- IrNi2 (I4/mmm), (001) face, 10.3 Å thin film: r2SCAN+rVV10 (remark: doubtful: it includes the strain energy of another functional's geometry) E_surf 2.68 J m⁻²
- Sc2Ti2SiGe (Imma): MS-PBEl DOS within ~0.4 eV of E_F 0.815 states/eV per atom
- Mg6MnGa2 (P-62m), (10-10) face, 20.8 Å thin film: r2SCAN (remark: not the ground state) DOS within ~0.2 eV of E_F 0.479 states/eV per atom, electron spin polarization in an energy window around E_F -23.37 %, largest atomic spin magnetic moment 4.195 μ_B
- DyNiIn2 (Cmcm): PBEsol enthalpy of formation -0.49 eV/atom
- Hf3Ta2NbC6 (P-3m1), lead at the hafnium position (Pb_Hf) (site 2 of 2), substituted fraction x = 1/9: vdW-DF2 DOS within ~0.4 eV of E_F 0.307 states/eV per atom
- Y6S3Te2Se4 (P1): r2SCAN+rVV10 calculated band gap 2.08 eV
- Ba2Au4ZnGe3 (P-4m2), antimony at the germanium position (Sb_Ge) (4-fold site), 16.7% Sb substitution: PBEsol DOS within ~0.4 eV of E_F 0.453 states/eV per atom
- Hf5IrGa2 (Fmmm), neutral iridium on the gallium site (Ir_Ga), supercell of 32 atoms: r2SCAN+SOC DOS within ~0.4 eV of E_F 0.915 states/eV per atom